normal In-O bond near the amorphous SiO₂/amorphous InGaZnO₄ interface (model 2), 0.4 Å into the amorphous SiO2 from interface 1, total charge 0, reaction: among the atoms of In-O + HCl, a step that breaks In-O, In-O and In-O and forms In-O, In-O, In-Cl and Zn-O
functional: r²SCAN
remark: one path at one site in one model; an end point may not be fully relaxed; may include a change elsewhere in the stack; not checked against measurements
energy of the initial state relative to the neutral site alone and HCl in the gas: 0.79 eV
energy of the final state relative to the neutral site alone and HCl in the gas: 0.82 eV

dissociative attachment process e + CoH₂ → H⁻ + CoH in the gas phase
functional: B2GP-PLYP-D3(BJ)//ωB97X-D3(BJ)
remark: not checked against measurements; spin-contaminated; an electronic state is unsure
thermochemical threshold energy at 0 K: 2.34 eV

Ge + La system (two neutral atoms in free space), lowest electronic state found, classical scattering by the repulsive part of the potential, by centre-of-mass energy
functional: scalar-relativistic r2SCAN
remark: not checked against measurements
momentum-transfer cross section (at 100 eV): 5.04 Å²
momentum-transfer cross section (at 300 eV): 3.10 Å²
momentum-transfer cross section (at 1000 eV): 1.71 Å²
momentum-transfer cross section (at 3000 eV): 0.901 Å²

N on O's site in amorphous In-Ga-Zn oxide (In:Ga:Zn = 4:1:1), at an O site originally bonded to In at 2.05 Å, In at 2.18 Å, In at 2.26 Å, In at 2.46 Å
functional: HSE
remark: a learned potential made the glass; not checked against measurements, and a related check on crystals missed; a single hole may be bound too weakly; one site in one model
transition level below conduction band (+1/0): 0.52 eV
transition level below conduction band (0/-1): 0.19 eV
transition level above valence band (+1/0): 1.69 eV
transition level above valence band (0/-1): 2.02 eV

monoclinic HfO₂ in P2₁/c, No. 14, Si_Hf-N_O, charge -1, at a 4-fold site of O, C1 symmetry, atom: the defect's Si, with 3 O and 1 N as neighbours
functional: r²SCAN
on-site force constant (stiffest axis, with all other atoms held): 37.5 eV/Å²
on-site force constant (middle axis, with all other atoms held): 36.5 eV/Å²
on-site force constant (softest axis, with all other atoms held): 26.3 eV/Å²

bond-breaking step that turns adsorbed SiF₂ into adsorbed SiF plus fluorine adatom on Ni/Si-terminated NiSi(111)
functional: RPBE//rev-vdW-DF2
remark: not checked against measurements
reaction energy (each species adsorbed separately): -0.59 eV

gas-phase reaction InCl3 + H2O → InCl2(OH) + HCl
functional: r2SCAN-D4//PBE0-D3(BJ)
remark: not checked against measurements
reaction enthalpy at 298 K: 76.3 kJ/mol

amorphous In-Ga-Zn-O (In:Ga:Zn = 5:1:3), Ga atom (bonded to 4 O; 2.88 Å from the defect) at an O vacancy holding two H (charge +2; as one H on metal and a hydroxyl; the missing O was bonded to 2 In and 1 Zn; nearest metals In at 2.0 Å, In at 2.1 Å, Zn at 2.3 Å, In at 3.2 Å and Zn at 3.3 Å)
functional: r²SCAN
remark: such values missed their lab check; a learned potential made the glass
quadrupole coupling C_Q of ⁷¹Ga: 17.7 MHz
field-gradient asymmetry η: 0.80